tetragonal Li5LaF8 [No. 119] was studied in PET-MAD-S 1.6 (machine-learned potential), where its lowest optical phonon at the zone centre (negative if imaginary) equals -82.11 cm⁻¹. Within HSE, tetragonal Ca4GeP [No. 123] is found to have a calculated band gap of 0.00 eV. Within r²SCAN, orthorhombic CdAu2SiS4 [No. 31] (remark: without LO-TO splitting) is found to have a highest zone-center phonon frequency of 515 cm-1. C11b AlCr2 [No. 139] was studied in r²SCAN (remark: without LO-TO splitting), where its highest zone-center phonon frequency equals 407 cm-1. Within optB86b-vdW, tetragonal SnTaTi2 [No. 123] is found to have a volume of 17.9 Å³/atom. orthorhombic InMgNb4Hf4 [No. 65] was studied in GGA-PBEsol, where its elastic Debye temperature equals 268.1 K. orthorhombic Zn3AuRh2 [No. 65] was studied in r²SCAN, where its density equals 11.89 g/cm³, its mean distance to the nearest neighbour equals 2.589 Å, its lattice constant a equals 4.201 Å, its lattice constant b equals 12.63 Å, its lattice constant c equals 3.154 Å and its mean distance from the Au site to its 14 nearest neighbours equals 2.816 Å. Within GGA-PBEsol, orthorhombic Al2In2NSb3 [No. 25] is found to have a density of states within about 0.4 eV of the Fermi level of 0.214 states/eV per atom, a shear modulus (Hill average) of 21.87 GPa, a Young's modulus (Hill average) of 58.09 GPa, a Poisson's ratio (Hill average) of 0.328, a longitudinal speed of sound in a polycrystal of 3.963 km/s and a transverse speed of sound in a polycrystal of 2.006 km/s. Within optB86b-vdW, tetragonal HgCu2LaSi [No. 107] (remark: doubtful: it includes the strain energy of another functional's geometry) is found to have a formation energy of -0.38 eV/atom. Within GGA-PBEsol, orthorhombic AlIn4As2P3 [No. 44] is found to have a volume of 25.4 Å³/atom. Within rVV10, Pt5Cd [C2/m] is found to have a density of states within about 0.2 eV of the Fermi level of 1.071 states/eV per atom. Ge2SeS [Cm] was studied in rVV10 (remark: doubtful: it relaxed to a cell whose proportions differ from the given one's by over 8%), where its volume equals 24.1 Å³/atom.